We ran r²SCAN+rVV10 on an F atom (bonded to Pt of the surface; one of 2 alike) of reacted XeF2 (split into Xe (on Pt) and 2 × F (on Pt)) on bare Pt(111) slab (adsorbed at an areal density of 0.94/nm²) (remark: other products may be lower) and found that its adsorbate–surface F–Pt bond length is 1.95 Å and its height above the topmost non-hydrogen atom of the adsorbate-free surface is 2.0 Å.